Simulation summary

r2SCAN+rVV10 gives TlTa7Mo2N10 (space group P-6m2) a calculated density of 13.38 g/cm^3, a formation energy ΔE_cp relative to the most competing phases of 75 meV/atom, a cohesive energy (E_coh) of 7.14 eV/atom and a N(E_F) of 0.08 per eV per atom.
r²SCAN predicts that a (010)-oriented surface of ZnTa3N (space group Cmcm, orthorhombic) has an E_surf of 2.81 J m⁻².
r²SCAN gives MnCeSi (space group P4/nmm, tetragonal) a calculated density of 5.88 g/cm^3, a formation energy ΔE_cp relative to the most competing phases of -59 meV/atom, a cohesive energy (E_coh) of 4.55 eV/atom and a N(E_F) of 0.36 per eV per atom.
r²SCAN predicts that a neutral selenium monovacancy in PtPdSe2 (space group P42/m, tetragonal) (Se-rich) has an E_f of 3.50 eV.
r2SCAN+rVV10 gives AlGaCu2Te4 (space group I-4, tetragonal) a ΔH_f of -0.36 eV/atom.
GGA-PBEsol gives a (011)-oriented surface of NiCa2Si3 (space group Fddd, orthorhombic) (no spin) an electron work function of 3.80 eV.
r2SCAN+rVV10 predicts that a copper interstitial in Cd6GeTe8 (space group F-43m, cubic) has an interstitial copper binding energy of 0.33 eV, a partial atomic volume of a single added Cu atom of 19.4 Å3 and a net cell magnetic moment change ΔM for one added Cu atom of 0.00 μB.
the study of adsorption in HSE06+D4 (starting from r2SCAN+rVV10's structures) predicts that the (001) surface of ZnTe (space group P42/mnm) (slab: large) has a ΔE_ads(CO) at the HSE06-D4 level of -0.40 eV.